[r²SCAN+rVV10] NEt3 adsorbed on bare TiN(100), coverage 0.86 per nm², intact: Bader net charge on the adsorbed molecule or its fragments = -0.06 e, adsorption-induced work function change = -0.68 eV
[optB88-vdW//r²SCAN+rVV10] a-TiO2 slab with 4.1 surface OH per nm², reaction Ru(tmm)(CO)3 → Ru(tmm)(CO)2* + CO (Ru(tmm)(CO)3 = tricarbonyl(trimethylenemethane)ruthenium) at a full inhibitor layer of ethanol (bound by EtOH + OH* → C2H5O* + H2O; 4.1 per nm²), less one molecule per cell,, cell footprint 1.46 nm² (remark: not checked against measurements; one patch of a glass that a learned potential made): energy change of reaction from isolated reactants to adsorbed products = 0.51 eV, E(separated products) − E(separated reactants) = 0.83 eV
[RPBE//rev-vdW-DF2] cyclo[CH(SiCl)CHCHCHCH]* → cyclo[CH(Si)CHCHCHCH]* + Cl* on Ni/Si-terminated NiSi(111): barrier height from the adsorbed reactant to the transition state = 0.44 eV
[r²SCAN+rVV10] P21/c monoclinic phase of Hf0.5Zr0.5O2 with Ca dopants at 3.12% of cation sites and charge-neutralizing O vacancies at 1.56% of sites, unstressed, disorder represented by a single Zr16Hf15CaO63 quasirandom cell (remark: not checked against measurements): shortest lattice parameter of the pseudocubic cell = 5.123 Å, bpc (apc ≤ bpc ≤ cpc) = 5.209 Å, pseudocubic long-axis length = 5.292 Å
[r²SCAN-D4//ωB97X-D3(BJ)] gaseous GaMe2Et, name: ethyldimethylgallium (remark: this method's mean absolute error is over its lab check's limit): vertical ionization energy = 8.73 eV
[LAK on r²SCAN geometries] In-Ga-O in the amorphous phase (In:Ga at. ratio 3:1), O atom (bonded to 2 In and 1 Ga at 1.83 to 2.31 Å), defect-free quenched configuration #1 (remark: such values missed their lab check; a learned potential made the glass): ¹⁷O quadrupolar coupling constant C_Q = 4.41 MHz
[PBEsol on rescaled r²SCAN geometries] rhodium aluminide (Pm-3m, #221), substrate-free layer, 1.05 nm thick, parallel to the (110) plane, thickness: 5 atomic layers, top-side adsorbate: ordered N at 8 atoms/nm², temperature: 300 K, transport direction: [1-10] (remark: not checked against measurements; functionals differ widely on its moments): Sharvin conductance per unit width = 5.40 G₀/nm, ballistic Landauer conductance per cross-sectional area G/A = 0.398 ×10¹⁵ S/m², ballistic conductance per unit area normalised by its bulk value = 0.941, conductivity relative to bulk at the same constant relaxation time = 0.628, ballistic conductance normalized to the clean-film value in the same crystallographic direction = 1.02
[PBEsol on r²SCAN geometries] amorphous ZrO2 between TiN(001) electrodes with 5.2 more O per nm², model's 8 Zr atoms bonded to six O in the amorphous ZrO2 in a stack (remark: atoms' shifts narrowly missed their lab check; one small model of the interface; the shift's zero is unsure by a few tenths of an eV): mean Zr 3d binding energy shift in the initial-state approximation, relative to the average binding energy in amorphous ZrO2 at 3–5.5 Å from the metal = -0.10 eV, minimum Zr 3d initial-state CLS with respect to the average line position 3–5.5 Å from the metal in a-ZrO2 = -0.56 eV, maximum initial-state Zr 3d binding energy minus the mean value in the amorphous ZrO2 layer 3–5.5 Å from the metal = 0.31 eV
[DFT (r2SCAN)] alpha-quartz silica, complex of an O-site vacancy and an Al-on-Si substitution (VO–AlSi), net charge -1 e: Bader charge of one Si atom 1.9 Å from the defect center = 1.78 e, Bader charge of one O atom 2.0 Å from the defect center = -1.62 e, average Bader charge of 2 O atoms 2.1 Å from the defect center = -1.62 e, Bader charge of one O atom 2.9 Å from the defect center = -1.63 e, Bader charge of one O atom 3.0 Å from the defect center = -1.62 e, Bader charge of one O atom 3.1 Å from the defect center = -1.63 e
[r²SCAN + Landauer transport] O_i in bcc Mo at the asymmetric Σ75 GB (3 -4 0)/(2 -11 10), 52.2°, number 27 of 142 candidate sites, most stable first, ranked by a machine-learned force field, solute areal density 0.67 nm⁻² (remark: this method missed its lab check on pure metals' clean boundaries; the solute changed the boundary's structure): solute-induced increase in specific grain boundary resistance = 0.061 fΩ m², area-specific resistance = 1.01 fΩ m², average probability that an electron coming from the (3 -4 0) grain is reflected = 54.6 %, average probability that an electron coming from the (2 -11 10) grain is reflected = 53.9 %, Landauer conductance per unit cross-sectional area = 0.5392 ×10¹⁵ S/m²
[hybrid DFT (HSE06)] an adatom of Ti on free-standing monolayer h-BN (remark: not checked against measurements): binding energy of the free neutral atom to the sheet (positive if bound) = 0.36 eV
[RPBE on rescaled rev-vdW-DF2 geometries] iodine replacing one titanium atom 4.5 Å below the silicon-terminated (021) face of C49-TiSi2, axes a < c < b, I relaxes off the site (remark: the same calculation in rev-vdW-DF2 missed its lab check on pure metals; the real surface would probably be partly covered by its own adatoms; a host atom moved far off its site; metastable, as a structure with a displaced host atom lies over 1 eV lower): E_f(I_Ti) vs. HI(g) − 0.5 H2(g) and solid Ti = 6.80 eV